compound  symmetry  functional  remark  highest-frequency Γ mode without LO–TO splitting [1/cm]
BaPtTe  No. 194  DFT-PBEsol  without LO-TO splitting  141
Tl2ZnF4  I4/mmm  PET-MAD-S 1.6 (machine-learned potential)  without LO-TO splitting  383
Ti2FeIr  No. 123  PET-OMat-S (machine-learned potential)  without LO-TO splitting  324
MgSc4C2S  P-6m2  PET-OMat-S (machine-learned potential)  without LO-TO splitting  511
V7W6  No. 166  DFT-PBEsol  without LO-TO splitting  406
La3RhPt2Sn3  No. 189  PET-MAD-S 1.6 (machine-learned potential)  without LO-TO splitting  183
Pb4Cd2Se5Te  No. 164  DFT-PBEsol  without LO-TO splitting  152
CaZn2GaSi  No. 119  DFT-PBEsol  without LO-TO splitting  242
Ag4Cu3Al  No. 160  DFT-PBEsol  without LO-TO splitting  293
AuCu2In4  C2/m  DFT-PBEsol  without LO-TO splitting  191
ScCoPtGa  No. 216  DFT-PBEsol  without LO-TO splitting  274
ScRu2Bi  No. 225  PET-MAD-S 1.6 (machine-learned potential)  without LO-TO splitting  236
Ti4Nb4Zn  I4/mmm  PET-MAD-S 1.6 (machine-learned potential)  without LO-TO splitting  232
Mn5Fe2Ni3  No. 123  MEAM (force field)  without LO-TO splitting  303
HfIr2In  No. 139  PET-MAD-S 1.6 (machine-learned potential)  without LO-TO splitting  188
SrSbAsO6  No. 149  MACE-MPA-0 (machine-learned potential)  without LO-TO splitting  672